r²SCAN gives the 119Sn Mössbauer spectrum of Y3Ni2Sn7 [Cmmm] a ⟨δ⟩ relative to CaSnO3 or SnO2 of 2.03 mm/s.

r²SCAN gives recoil-free γ-ray resonance absorption by tin-119 in Sn3NiY [Pbcm] a ⟨δ⟩ relative to CaSnO3 or SnO2 of 2.09 mm/s.

r²SCAN predicts that recoil-free γ-ray resonance absorption by tin-119 in Sn2InPd2 [Pmmn] has a ⟨δ⟩ relative to CaSnO3 or SnO2 of 2.05 mm/s.

r²SCAN gives recoil-free γ-ray resonance absorption by tin-119 in Sn4AlNi3La2 [P-4m2] a ⟨δ⟩ relative to CaSnO3 or SnO2 of 1.69 mm/s.

r²SCAN gives recoil-free γ-ray resonance absorption by tin-119 in Sn3AgNi4La2 [P-4m2] a ⟨δ⟩ relative to CaSnO3 or SnO2 of 1.70 mm/s.

r²SCAN gives recoil-free γ-ray resonance absorption by tin-119 in Sn4Pd9La2 [P-3m1] a ⟨δ⟩ relative to CaSnO3 or SnO2 of 1.67 mm/s.

r²SCAN predicts that recoil-free γ-ray resonance absorption by tin-119 in Sn2AlAu2 [Cmc2_1] has a ⟨δ⟩ relative to CaSnO3 or SnO2 of 2.27 mm/s.

r²SCAN gives the 119Sn Mössbauer spectrum of La2MgAg3Sn4 [P-4m2] a ⟨δ⟩ relative to CaSnO3 or SnO2 of 1.92 mm/s.

r2SCAN+rVV10 gives recoil-free γ-ray resonance absorption by tin-119 in SnHSe2 [Pm] a ⟨δ⟩ relative to CaSnO3 or SnO2 of 2.78 mm/s.

r²SCAN gives recoil-free γ-ray resonance absorption by tin-119 in Sn3GaPt2Sr2 [Cm] a ⟨δ⟩ relative to CaSnO3 or SnO2 of 2.02 mm/s.

r²SCAN gives recoil-free γ-ray resonance absorption by tin-119 in Sn3CuSr3 [C2/m] a ⟨δ⟩ relative to CaSnO3 or SnO2 of 1.97 mm/s.

r2SCAN+rVV10 predicts that recoil-free γ-ray resonance absorption by tin-119 in Sn4TeS3 [Pmn2_1] has a ⟨δ⟩ relative to CaSnO3 or SnO2 of 3.50 mm/s.

r²SCAN predicts that recoil-free γ-ray resonance absorption by tin-119 in Sn4Ag2La3 [C2/m] has a ⟨δ⟩ relative to CaSnO3 or SnO2 of 1.91 mm/s.

r²SCAN gives recoil-free γ-ray resonance absorption by tin-119 in Sn3Sc [Cmcm] a ⟨δ⟩ relative to CaSnO3 or SnO2 of 2.20 mm/s.

r²SCAN gives recoil-free γ-ray resonance absorption by tin-119 in Sn4AuPt3La2 [P-4m2] a ⟨δ⟩ relative to CaSnO3 or SnO2 of 1.61 mm/s.

r²SCAN predicts that the 119Sn Mössbauer spectrum of Ba2Ca3Sn4 [P21/c] has a ⟨δ⟩ relative to CaSnO3 or SnO2 of 1.99 mm/s.

r2SCAN+rVV10 gives recoil-free γ-ray resonance absorption by tin-119 in Sn2Sr4Se9 [Pbam] a ⟨δ⟩ relative to CaSnO3 or SnO2 of 1.62 mm/s.

r²SCAN predicts that recoil-free γ-ray resonance absorption by tin-119 in Sn4Li6O11 [P-1] has a ⟨δ⟩ relative to CaSnO3 or SnO2 of 0.19 mm/s.

r²SCAN predicts that recoil-free γ-ray resonance absorption by tin-119 in Sn3V4Zr2C3 [C2/c] has a ⟨δ⟩ relative to CaSnO3 or SnO2 of 1.99 mm/s.

r2SCAN+rVV10 predicts that recoil-free γ-ray resonance absorption by tin-119 in Sn6PTe3Se2 [C2/m] has a ⟨δ⟩ relative to CaSnO3 or SnO2 of 3.33 mm/s.

r²SCAN gives recoil-free γ-ray resonance absorption by tin-119 in Sn3Pt2PdYLa2 [Amm2] a ⟨δ⟩ relative to CaSnO3 or SnO2 of 1.82 mm/s.

r²SCAN gives the 119Sn Mössbauer spectrum of Ba2Rh3AuSn4 [P-4m2] a ⟨δ⟩ relative to CaSnO3 or SnO2 of 1.87 mm/s.

r²SCAN predicts that recoil-free γ-ray resonance absorption by tin-119 in Sn4Pd3Rh [Pm] has a ⟨δ⟩ relative to CaSnO3 or SnO2 of 1.87 mm/s.

r²SCAN predicts that the 119Sn Mössbauer spectrum of La3Ni4Sn4 [Immm] has a ⟨δ⟩ relative to CaSnO3 or SnO2 of 1.75 mm/s.

r²SCAN gives recoil-free γ-ray resonance absorption by tin-119 in Sn5In2Ba5 [C2/m] a ⟨δ⟩ relative to CaSnO3 or SnO2 of 2.21 mm/s.

r²SCAN predicts that the 119Sn Mössbauer spectrum of Ca6Au2Sn7 [C2/m] has a ⟨δ⟩ relative to CaSnO3 or SnO2 of 2.05 mm/s.

r²SCAN gives recoil-free γ-ray resonance absorption by tin-119 in Sn2GaMg4 [P1] a ⟨δ⟩ relative to CaSnO3 or SnO2 of 2.24 mm/s.

r²SCAN predicts that recoil-free γ-ray resonance absorption by tin-119 in Sn5SrBa4O15 [R-3m] has a ⟨δ⟩ relative to CaSnO3 or SnO2 of 0.00 mm/s.

r2SCAN+rVV10 predicts that recoil-free γ-ray resonance absorption by tin-119 in Sn6SbTe3S2 [C2/m] has a ⟨δ⟩ relative to CaSnO3 or SnO2 of 3.35 mm/s.

r2SCAN+rVV10 gives the 119Sn Mössbauer spectrum of Sn6As5 [C2/m] a ⟨δ⟩ relative to CaSnO3 or SnO2 of 2.77 mm/s.

r²SCAN predicts that the 119Sn Mössbauer spectrum of LaPdAuSn2 [P21/m] has a ⟨δ⟩ relative to CaSnO3 or SnO2 of 1.78 mm/s.

r²SCAN gives the 119Sn Mössbauer spectrum of Pd12GaSn3 [P4/mmm] a ⟨δ⟩ relative to CaSnO3 or SnO2 of 1.69 mm/s.